First-principles data

Ru2CoAl3 (space group #65) was studied in HSE06, where its B0 equals 214 GPa.
Within HSE12s, ZrPdCuSn (space group F-43m) is found to have a B0 of 141 GPa.
Within PET-OMat-S (machine-learned potential), CoPtAl2 (space group #4) is found to have a B0 of 165 GPa.
Within rVV10, BaGe2I6 (space group #166) is found to have a B0 of 17 GPa.
CaNiMnGe2 (space group I-4m2) was studied in PET-OMat-S (machine-learned potential), where its B0 equals 67 GPa.
Within PBEsol, Cs4AuIBrCl (space group #10) is found to have a B0 of 12 GPa.
Within PBEsol, In2LuAlSe2S4 (space group #1) is found to have a B0 of 77 GPa.
Ag2WTe4 (space group I-42m) was studied in rVV10, where its B0 equals 24 GPa.